Simulation summary

amorphous SiO2 with 4.1 OH per nm², full inhibitor layer of chlorotrimethylsilane (bound by SiMe3Cl + H* → SiC3H9* + HCl), 1.45 nm² cell, 2.8 molecules per nm²; r2SCAN+rVV10 (remark: one patch of a glass that a learned potential made; the slab has a lower form; this layer may not form); HOMO level of the slab relative to vacuum: -6.93 eV; lowest unoccupied eigenvalue of the slab, aligned to the vacuum level: -1.23 eV